[v2-sregTM] Mg-Hf-Bi compound MgHfBi (I4/mmm): average DOS within approximately ±0.4 eV of the Fermi level = 0.456 states/eV per atom
[DFT-LDA] TaW3S2Se6 (P3m1), Bi substituting for S (site 2 of 2), 1 in 6: average DOS within approximately ±0.4 eV of the Fermi level = 0.330 states/eV per atom
[r²SCAN+SOC] Ti-Ta-Ru-Al compound Ti2TaRu6Al3 (P-3m1), neutral ruthenium vacancy defect (next to 4 Al and 4 Ti), supercell of 36 atoms: average DOS within approximately ±0.4 eV of the Fermi level = 0.559 states/eV per atom
[DFT-LDA] cobalt aluminum silicide (Co2AlSi2) (P-3m1): average DOS within approximately ±0.4 eV of the Fermi level = 0.315 states/eV per atom
[r²SCAN+rVV10] L12 TiPd3 (Pm-3m), W substituting for Ti, 1 in 8: average DOS within approximately ±0.4 eV of the Fermi level = 0.965 states/eV per atom
[DFT (r2SCAN)] hafnium zirconium palladium arsenide (HfZr2Pd4As4) (P1), neutral palladium vacancy defect (site 1 of 4), supercell of 33 atoms: average DOS within approximately ±0.4 eV of the Fermi level = 0.223 states/eV per atom
[DFT (r2SCAN)] NbTiCAs (P-6m2), silicon-for-arsenic substitution (next to 6 Ti), site fraction 1/8: average DOS within approximately ±0.4 eV of the Fermi level = 0.364 states/eV per atom
[DFT (r2SCAN)] Mg-Ag compound Mg13Ag2 (P-1), lithium-for-silver substitution, site fraction 1/6 (remark: doubtful): average DOS within approximately ±0.4 eV of the Fermi level = 0.322 states/eV per atom
[DFT (PBEsol)] ordered Sn1.5Si5.5C (P3m1): average DOS within approximately ±0.4 eV of the Fermi level = 0.162 states/eV per atom
[r²SCAN+rVV10] HfZrTaTe4Se2 (Cm): average DOS within approximately ±0.4 eV of the Fermi level = 0.381 states/eV per atom, formation energy referenced to the Cm phases of HfZrTaTe6 and HfZrTaSe6 = 0.831 meV per atom
[r²SCAN+rVV10] LaCr4Cu3O12 (Im-3), N substituting for O, 1 in 24 (remark: doubtful): average DOS within approximately ±0.4 eV of the Fermi level = 0.308 states/eV per atom, spin polarisation of the electronic states near the Fermi level = 65.92 %, total magnetic moment per cell = 13 μB, highest spin magnetic moment among all atomic sites = 2.046 μB
[DFT (r2SCAN)] L12 NbRu3 (Pm-3m), Au substituting for Ru, 1 in 24: average DOS within approximately ±0.4 eV of the Fermi level = 0.986 states/eV per atom
[DFT-LDA] Ag2Sn3GeTe6 (P-1), neutral O interstitial, 36-atom cell: average DOS within approximately ±0.4 eV of the Fermi level = 0.357 states/eV per atom
[DFT (r2SCAN)] 4H-BaRuO3 (P63/mmc), Cs substituting for Ba (site 1 of 2), 1 in 8: average DOS within approximately ±0.4 eV of the Fermi level = 0.603 states/eV per atom
[DFT (r2SCAN)] Y-In-Ga compound Y6In5Ga (C2/m), neutral yttrium-on-indium antisite (site 2 of 3), supercell of 36 atoms: average DOS within approximately ±0.4 eV of the Fermi level = 0.654 states/eV per atom
[HISS] GaZn3Pd2Ir4Fe2Ti4 (Fmm2): average DOS within approximately ±0.4 eV of the Fermi level = 0.181 states/eV per atom
[v2-sregTM] Ag6Al5 (Cm), neutral Ag vacancy (site 1 of 6), 33-atom cell: average DOS within approximately ±0.4 eV of the Fermi level = 0.323 states/eV per atom
[WC] W-Ru-Co compound WRuCo2 (P4/mmm), neutral tungsten-on-ruthenium antisite, supercell of 32 atoms: average DOS within approximately ±0.4 eV of the Fermi level = 0.884 states/eV per atom
[SG4] Mg-Al compound Mg5Al9 (R-3m), silicon-for-aluminum substitution (site 1 of 3), site fraction 1/36: average DOS within approximately ±0.4 eV of the Fermi level = 0.415 states/eV per atom
[DFT (r2SCAN)] Ta-Nb-Ir compound TaNb14Ir (Cmmm), neutral niobium vacancy defect (site 6 of 6), supercell of 32 atoms: average DOS within approximately ±0.4 eV of the Fermi level = 1.109 states/eV per atom
[DFT (r2SCAN)] LaSrTeSe (R3m), neutral selenium-on-tellurium antisite, supercell of 28 atoms: average DOS within approximately ±0.4 eV of the Fermi level = 0.470 states/eV per atom
[DFT-LDA] Sc-Zn-In compound ScZnIn (P31m): average DOS within approximately ±0.4 eV of the Fermi level = 0.652 states/eV per atom
[r²SCAN+SOC] Ba2ScPbO6 (Fm-3m), neutral H interstitial, 40-atom cell (remark: doubtful: the average over energy may be far from the value at the Fermi level itself, and can even change the other way): average DOS within approximately ±0.4 eV of the Fermi level = 0.715 states/eV per atom
[DFT (PBEsol)] Mo-Cr compound Mo4Cr3 (I4/mmm), tungsten-for-chromium substitution (8-fold site), site fraction 1/15: average DOS within approximately ±0.4 eV of the Fermi level = 0.824 states/eV per atom
[BEEF-vdW] titanium telluride (Ti3Te5) (P-1), neutral tellurium vacancy defect (site 3 of 5), supercell of 32 atoms: average DOS within approximately ±0.4 eV of the Fermi level = 0.854 states/eV per atom
[DFT (r2SCAN)] β-diniobium carbide, tin-for-niobium substitution, site fraction 1/18 (remark: doubtful: the average over energy may be far from the value at the Fermi level itself, and can even change the other way): average DOS within approximately ±0.4 eV of the Fermi level = 0.434 states/eV per atom
[DFT (PBEsol)] strontium palladium aluminum germanide (Sr3PdAl3Ge2) (P-62m): average DOS within approximately ±0.4 eV of the Fermi level = 0.421 states/eV per atom, modulus of rigidity (Hill average) = 37.63 GPa, Hill Young's modulus E_H = 93.25 GPa, C11 = 89.52 GPa, C12 = 37.78 GPa, C13 = 41.00 GPa
[AM05] Mg2Ni3As (R-3m): average DOS within approximately ±0.4 eV of the Fermi level = 0.501 states/eV per atom
[DFT (PBEsol)] YPdBC (P4/nmm), neutral Pd-on-Y antisite, 32-atom cell: average DOS within approximately ±0.4 eV of the Fermi level = 0.245 states/eV per atom
[r²SCAN+SOC] TaIr4Al5 (P4/mmm), Ga substituting for Al (site 2 of 3), 1 in 20: average DOS within approximately ±0.4 eV of the Fermi level = 0.243 states/eV per atom
[DFT (PBEsol)] CaPtAuAl2 (P4/nmm), neutral Ca vacancy, 30-atom cell: average DOS within approximately ±0.4 eV of the Fermi level = 0.496 states/eV per atom
[hybrid DFT (HSE06)] hafnium tantalum vanadium germanide (HfTaV2Ge2) (P4mm), titanium-for-hafnium substitution, site fraction 1/4: average DOS within approximately ±0.4 eV of the Fermi level = 0.305 states/eV per atom